At the GAM level, a neutral silicon vacancy (V_Si) in tetragonal CuGaSiSe₄ (I4̄) (35-atom supercell, referenced to the pure elements) shows an E_f of 2.35 eV.
At the DFT (PBEsol) level, a neutral palladium-on-aluminum antisite defect (Pd_Al) in cubic RhPdNiAl (F4̄3m) (32-atom supercell, referenced to the pure elements) shows an E_f of 2.79 eV.